Within r²SCAN, a 2D slab of Ge4H (outermost H replaced by Br) is found to have an EA of 5.43 eV.
The (11-20) surface of AlB2P3 in P3m1 (8.5 Å film) was studied in RPBE, where its EA equals 4.46 eV.
A (010) slab of Al2PAs in No. 8 (film thickness 9.9 Å) was studied in GGA-PBEsol, where its EA equals 4.67 eV.
A (11-20) slab of α-germanium telluride in No. 160 (film thickness 10.4 Å) was studied in GGA-PBE, where its EA equals 4.07 eV. Measurements on GeTe (R3m) find an electron affinity of 4.2 eV (2e+20 carriers per cm³, from Al-Al2O3-GeTe junction, tunnelling).